Mn4V5W (P4/mmm)
functional: r2SCAN meta-GGA
vanadium 3d density of states at the Fermi energy per eV per vanadium atom: 0.45
tungsten 5d density of states at the Fermi energy per eV per tungsten atom: 0.25
manganese 3d density of states at the Fermi energy per eV per manganese atom: 0.28